{"compound": "ScTi2Mo", "space_group": "#123", "method": "r2SCAN", "Sc 3d PDOS per atom integrated over occupied states": 1.8, "DOS-weighted average of E − EF over occupied Sc 3d states [eV]": -1.09, "Ti 3d PDOS per atom integrated over occupied states": 2.9, "DOS-weighted average of E − EF over occupied Ti 3d states [eV]": -1.32, "Mo 4d PDOS per atom integrated over occupied states": 5.5, "DOS-weighted average of E − EF over occupied Mo 4d states [eV]": -1.81}
{"compound": "C14H15ClHg2I2N2OS", "space_group": "#2", "method": "r2SCAN+rVV10", "N 2p PDOS per atom integrated over occupied states": 3.6, "occupied N 2p band center relative to the valence band maximum [eV]": -4.50, "H 1s PDOS per atom integrated over occupied states": 0.7, "occupied H 1s band center relative to the valence band maximum [eV]": -5.71, "Hg 5d PDOS per atom integrated over occupied states": 9.9, "occupied Hg 5d band center relative to the valence band maximum [eV]": -5.75}
{"compound": "K2BaPa2O7", "space_group": "#139", "method": "r2SCAN", "Pa 5f PDOS per atom integrated over occupied states": 1.5, "occupied Pa 5f band center relative to the valence band maximum [eV]": -1.67, "O 2p PDOS per atom integrated over occupied states": 4.8, "occupied O 2p band center relative to the valence band maximum [eV]": -1.88}
{"compound": "Mg5Ag4In", "space_group": "#123", "method": "r2SCAN", "Ag 4d PDOS per atom integrated over occupied states": 9.9, "DOS-weighted average of E − EF over occupied Ag 4d states [eV]": -5.45, "In 5s PDOS per atom integrated over occupied states": 1.5, "DOS-weighted average of E − EF over occupied In 5s states [eV]": -5.44, "In 5p PDOS per atom integrated over occupied states": 2.9, "DOS-weighted average of E − EF over occupied In 5p states [eV]": -2.95}
{"compound": "Rb3CeF7", "space_group": "Cm", "method": "r2SCAN", "F 2p PDOS per atom integrated over occupied states": 5.6, "occupied F 2p band center relative to the valence band maximum [eV]": -0.81}
{"compound": "Fe5Al", "space_group": "Cmmm", "method": "r2SCAN", "Fe 3d PDOS per atom integrated over occupied states": 6.8, "DOS-weighted average of E − EF over occupied Fe 3d states [eV]": -2.55, "Al 3p PDOS per atom integrated over occupied states": 2.7, "DOS-weighted average of E − EF over occupied Al 3p states [eV]": -3.88}
{"compound": "V3Cr3Ga2", "space_group": "#25", "method": "r2SCAN", "Ga 4p PDOS per atom integrated over occupied states": 2.7, "DOS-weighted average of E − EF over occupied Ga 4p states [eV]": -3.08}
{"compound": "RbK2H3", "space_group": "#71", "method": "r2SCAN", "Rb 4p PDOS per atom integrated over occupied states": 6.0, "occupied Rb 4p band center relative to the valence band maximum [eV]": -10.31, "K 3p PDOS per atom integrated over occupied states": 6.0, "occupied K 3p band center relative to the valence band maximum [eV]": -13.03, "H 1s PDOS per atom integrated over occupied states": 1.6, "occupied H 1s band center relative to the valence band maximum [eV]": -0.37}
{"compound": "HfZrPdZn", "space_group": "P4mm", "method": "r2SCAN", "Hf 5d PDOS per atom integrated over occupied states": 3.2, "DOS-weighted average of E − EF over occupied Hf 5d states [eV]": -2.55, "Zr 4d PDOS per atom integrated over occupied states": 3.2, "DOS-weighted average of E − EF over occupied Zr 4d states [eV]": -1.90, "Pd 4d PDOS per atom integrated over occupied states": 9.2, "DOS-weighted average of E − EF over occupied Pd 4d states [eV]": -4.02}
{"compound": "InGe2TaO8", "space_group": "I-4m2", "method": "r2SCAN", "Ge 4p PDOS per atom integrated over occupied states": 0.9, "occupied Ge 4p band center relative to the valence band maximum [eV]": -3.86, "Ta 5d PDOS per atom integrated over occupied states": 2.3, "occupied Ta 5d band center relative to the valence band maximum [eV]": -3.63, "O 2p PDOS per atom integrated over occupied states": 5.0, "occupied O 2p band center relative to the valence band maximum [eV]": -2.28}
{"compound": "BaLaAu", "space_group": "Cmcm", "method": "r2SCAN", "Au 5d PDOS per atom integrated over occupied states": 9.7, "DOS-weighted average of E − EF over occupied Au 5d states [eV]": -4.53}
{"compound": "LaRh2GaGe", "space_group": "#107", "method": "r2SCAN", "Ge 4p PDOS per atom integrated over occupied states": 2.7, "DOS-weighted average of E − EF over occupied Ge 4p states [eV]": -3.42}
{"compound": "SrLaRh2Al4", "space_group": "#38", "method": "r2SCAN", "Al 3p PDOS per atom integrated over occupied states": 2.2, "DOS-weighted average of E − EF over occupied Al 3p states [eV]": -2.68}
{"compound": "RaYBr5", "space_group": "C2/c", "method": "r2SCAN+rVV10", "Y 4d PDOS per atom integrated over occupied states": 1.6, "Br 4p PDOS per atom integrated over occupied states": 5.5, "occupied Br 4p band center relative to the valence band maximum [eV]": -1.88}
{"compound": "CaYIr", "space_group": "#216", "method": "r2SCAN", "Y 4d PDOS per atom integrated over occupied states": 2.0, "DOS-weighted average of E − EF over occupied Y 4d states [eV]": -2.05, "Ir 5d PDOS per atom integrated over occupied states": 8.5, "DOS-weighted average of E − EF over occupied Ir 5d states [eV]": -2.26}
{"compound": "La2Au2Sn", "space_group": "#127", "method": "r2SCAN", "Sn 5s PDOS per atom integrated over occupied states": 1.5, "DOS-weighted average of E − EF over occupied Sn 5s states [eV]": -7.22, "Sn 5p PDOS per atom integrated over occupied states": 2.9, "DOS-weighted average of E − EF over occupied Sn 5p states [eV]": -2.12}
{"compound": "ZnInGa", "space_group": "C2/m", "method": "r2SCAN", "Zn 3d PDOS per atom integrated over occupied states": 9.9, "DOS-weighted average of E − EF over occupied Zn 3d states [eV]": -7.90, "In 5s PDOS per atom integrated over occupied states": 1.4, "DOS-weighted average of E − EF over occupied In 5s states [eV]": -4.84, "In 5p PDOS per atom integrated over occupied states": 2.0, "DOS-weighted average of E − EF over occupied In 5p states [eV]": -3.89}
{"compound": "Ca2Pd3ZnAl4", "space_group": "#115", "method": "r2SCAN", "Pd 4d PDOS per atom integrated over occupied states": 9.4, "DOS-weighted average of E − EF over occupied Pd 4d states [eV]": -3.75, "Zn 3d PDOS per atom integrated over occupied states": 9.9, "DOS-weighted average of E − EF over occupied Zn 3d states [eV]": -7.67, "Al 3p PDOS per atom integrated over occupied states": 2.5, "DOS-weighted average of E − EF over occupied Al 3p states [eV]": -2.77}
{"compound": "VFeRhIr", "space_group": "#119", "method": "r2SCAN", "V 3d PDOS per atom integrated over occupied states": 3.8, "DOS-weighted average of E − EF over occupied V 3d states [eV]": -2.22, "Fe 3d PDOS per atom integrated over occupied states": 6.5, "DOS-weighted average of E − EF over occupied Fe 3d states [eV]": -3.38, "Rh 4d PDOS per atom integrated over occupied states": 8.3, "DOS-weighted average of E − EF over occupied Rh 4d states [eV]": -3.08}
{"compound": "K6InSn2", "space_group": "#166", "method": "r2SCAN", "Sn 5s PDOS per atom integrated over occupied states": 1.6, "DOS-weighted average of E − EF over occupied Sn 5s states [eV]": -6.85, "Sn 5p PDOS per atom integrated over occupied states": 3.5, "DOS-weighted average of E − EF over occupied Sn 5p states [eV]": -1.39}
{"compound": "Mg2Ag5Au5", "space_group": "#12", "method": "r2SCAN", "Ag 4d PDOS per atom integrated over occupied states": 9.9, "DOS-weighted average of E − EF over occupied Ag 4d states [eV]": -4.83, "Au 5d PDOS per atom integrated over occupied states": 9.8, "DOS-weighted average of E − EF over occupied Au 5d states [eV]": -4.56}
{"compound": "Pb2IBrF2", "space_group": "#99", "method": "r2SCAN+rVV10", "Pb 6s PDOS per atom integrated over occupied states": 1.9, "occupied Pb 6s band center relative to the valence band maximum [eV]": -6.27, "Pb 6p PDOS per atom integrated over occupied states": 1.0, "occupied Pb 6p band center relative to the valence band maximum [eV]": -3.48, "I 5p PDOS per atom integrated over occupied states": 5.3, "occupied I 5p band center relative to the valence band maximum [eV]": -1.07}
{"compound": "VI3", "space_group": "#15", "method": "r2SCAN+U+rVV10", "V 3d PDOS per atom integrated over occupied states": 3.6, "occupied V 3d band center relative to the valence band maximum [eV]": -1.89, "I 5p PDOS per atom integrated over occupied states": 5.3, "occupied I 5p band center relative to the valence band maximum [eV]": -2.02}
{"compound": "Rb3MnSc2Se6", "space_group": "C2/m", "method": "r2SCAN+rVV10", "Rb 4p PDOS per atom integrated over occupied states": 6.0, "occupied Rb 4p band center relative to the valence band maximum [eV]": -11.25, "Mn 3d PDOS per atom integrated over occupied states": 5.3, "occupied Mn 3d band center relative to the valence band maximum [eV]": -3.15, "Sc 3d PDOS per atom integrated over occupied states": 1.6, "Se 4p PDOS per atom integrated over occupied states": 5.0}